Computed values

With DFT (r2SCAN), we obtain for ordered Sn0.75Ge0.25 (P-4m2) a phonon free energy Fph(50 K) of 24 meV atom⁻¹, a phonon free energy Fph(100 K) of 18 meV atom⁻¹, a phonon free energy Fph(200 K) of -8 meV atom⁻¹, a phonon free energy Fph(298 K) of -44 meV atom⁻¹, a phonon free energy Fph(600 K) of -200 meV atom⁻¹ and a phonon free energy Fph(1000 K) of -467 meV atom⁻¹. Calculations on NiCrO4 (Cmcm) with r²SCAN+U yield a phonon free energy Fph(50 K) of 78 meV atom⁻¹, a phonon free energy Fph(100 K) of 77 meV atom⁻¹, a phonon free energy Fph(200 K) of 69 meV atom⁻¹, a phonon free energy Fph(298 K) of 55 meV atom⁻¹, a phonon free energy Fph(600 K) of -24 meV atom⁻¹ and a phonon free energy Fph(1000 K) of -182 meV atom⁻¹. Calculations on ordered Mg0.75Zn0.25V2O4 (C2) with r²SCAN+U yield a phonon free energy Fph(50 K) of 73 meV atom⁻¹, a phonon free energy Fph(100 K) of 72 meV atom⁻¹, a phonon free energy Fph(200 K) of 67 meV atom⁻¹, a phonon free energy Fph(298 K) of 54 meV atom⁻¹, a phonon free energy Fph(600 K) of -18 meV atom⁻¹ and a phonon free energy Fph(1000 K) of -170 meV atom⁻¹. Calculations on TiSn7O16 (Immm) with DFT (r2SCAN) yield a phonon free energy Fph(50 K) of 71 meV atom⁻¹, a phonon free energy Fph(100 K) of 70 meV atom⁻¹, a phonon free energy Fph(200 K) of 63 meV atom⁻¹, a phonon free energy Fph(298 K) of 48 meV atom⁻¹, a phonon free energy Fph(600 K) of -31 meV atom⁻¹ and a phonon free energy Fph(1000 K) of -191 meV atom⁻¹. With DFT (r2SCAN), we obtain for NASICON-type Na4Hf2Ge3O12 a phonon free energy Fph(50 K) of 63 meV atom⁻¹, a phonon free energy Fph(100 K) of 60 meV atom⁻¹, a phonon free energy Fph(200 K) of 48 meV atom⁻¹, a phonon free energy Fph(298 K) of 27 meV atom⁻¹, a phonon free energy Fph(600 K) of -72 meV atom⁻¹ and a phonon free energy Fph(1000 K) of -260 meV atom⁻¹. Calculations on alpha-cobalt(II) pyrophosphate with r²SCAN+U yield a phonon free energy Fph(50 K) of 90 meV atom⁻¹, a phonon free energy Fph(100 K) of 89 meV atom⁻¹, a phonon free energy Fph(200 K) of 82 meV atom⁻¹, a phonon free energy Fph(298 K) of 68 meV atom⁻¹, a phonon free energy Fph(600 K) of -5 meV atom⁻¹ and a phonon free energy Fph(1000 K) of -154 meV atom⁻¹. With r²SCAN+rVV10, we obtain for rock-salt caesium hydride (Fm-3m) a phonon free energy Fph(50 K) of 53 meV atom⁻¹, a phonon free energy Fph(100 K) of 45 meV atom⁻¹, a phonon free energy Fph(200 K) of 19 meV atom⁻¹, a phonon free energy Fph(298 K) of -14 meV atom⁻¹, a phonon free energy Fph(600 K) of -152 meV atom⁻¹ and a phonon free energy Fph(1000 K) of -392 meV atom⁻¹. Calculations on Ca2Mo3O8 (P63mc) with r²SCAN+U yield a phonon free energy Fph(50 K) of 66 meV atom⁻¹, a phonon free energy Fph(100 K) of 65 meV atom⁻¹, a phonon free energy Fph(200 K) of 56 meV atom⁻¹, a phonon free energy Fph(298 K) of 41 meV atom⁻¹, a phonon free energy Fph(600 K) of -44 meV atom⁻¹ and a phonon free energy Fph(1000 K) of -211 meV atom⁻¹. With DFT (r2SCAN), we obtain for Al6Ge5 (R-3c) a phonon free energy Fph(50 K) of 38 meV atom⁻¹, a phonon free energy Fph(100 K) of 35 meV atom⁻¹, a phonon free energy Fph(200 K) of 19 meV atom⁻¹, a phonon free energy Fph(298 K) of -8 meV atom⁻¹, a phonon free energy Fph(600 K) of -129 meV atom⁻¹ and a phonon free energy Fph(1000 K) of -350 meV atom⁻¹. Calculations on CsSb2F7 (C2/c) with DFT (r2SCAN) yield a phonon free energy Fph(50 K) of 40 meV atom⁻¹, a phonon free energy Fph(100 K) of 35 meV atom⁻¹, a phonon free energy Fph(200 K) of 15 meV atom⁻¹, a phonon free energy Fph(298 K) of -15 meV atom⁻¹, a phonon free energy Fph(600 K) of -147 meV atom⁻¹ and a phonon free energy Fph(1000 K) of -380 meV atom⁻¹. Calculations on MoSi2-type Zr2Pd (I4/mmm) with DFT (r2SCAN) yield a phonon free energy Fph(50 K) of 24 meV atom⁻¹, a phonon free energy Fph(100 K) of 19 meV atom⁻¹, a phonon free energy Fph(200 K) of -5 meV atom⁻¹, a phonon free energy Fph(298 K) of -40 meV atom⁻¹, a phonon free energy Fph(600 K) of -192 meV atom⁻¹ and a phonon free energy Fph(1000 K) of -453 meV atom⁻¹. Calculations on YFeW2O8 (P-1) with r²SCAN+U yield a phonon free energy Fph(50 K) of 68 meV atom⁻¹, a phonon free energy Fph(100 K) of 66 meV atom⁻¹, a phonon free energy Fph(200 K) of 56 meV atom⁻¹, a phonon free energy Fph(298 K) of 39 meV atom⁻¹, a phonon free energy Fph(600 K) of -49 meV atom⁻¹ and a phonon free energy Fph(1000 K) of -221 meV atom⁻¹. With r²SCAN+rVV10, we obtain for As2TeSe6 (C2/m) a phonon free energy Fph(50 K) of 22 meV atom⁻¹, a phonon free energy Fph(100 K) of 16 meV atom⁻¹, a phonon free energy Fph(200 K) of -9 meV atom⁻¹, a phonon free energy Fph(298 K) of -46 meV atom⁻¹, a phonon free energy Fph(600 K) of -203 meV atom⁻¹ and a phonon free energy Fph(1000 K) of -470 meV atom⁻¹. With r²SCAN+rVV10, we obtain for cesium tetrabromothallate (P212121) a phonon free energy Fph(50 K) of 12 meV atom⁻¹, a phonon free energy Fph(100 K) of 0.0 meV atom⁻¹, a phonon free energy Fph(200 K) of -38 meV atom⁻¹, a phonon free energy Fph(298 K) of -89 meV atom⁻¹, a phonon free energy Fph(600 K) of -288 meV atom⁻¹ and a phonon free energy Fph(1000 K) of -613 meV atom⁻¹. With DFT (r2SCAN), we obtain for body-centered cubic elemental rubidium (remark: At 298 K the displacement of Rb is too large for harmonic theory to hold) a phonon free energy Fph(50 K) of -2 meV atom⁻¹, a phonon free energy Fph(100 K) of -23 meV atom⁻¹, a phonon free energy Fph(200 K) of -82 meV atom⁻¹, a phonon free energy Fph(298 K) of -153 meV atom⁻¹, a phonon free energy Fph(600 K) of -416 meV atom⁻¹ and a phonon free energy Fph(1000 K) of -826 meV atom⁻¹. Calculations on SrMnTeO6 (P312) with r²SCAN+U yield a phonon free energy Fph(50 K) of 73 meV atom⁻¹, a phonon free energy Fph(100 K) of 72 meV atom⁻¹, a phonon free energy Fph(200 K) of 63 meV atom⁻¹, a phonon free energy Fph(298 K) of 48 meV atom⁻¹, a phonon free energy Fph(600 K) of -32 meV atom⁻¹ and a phonon free energy Fph(1000 K) of -193 meV atom⁻¹.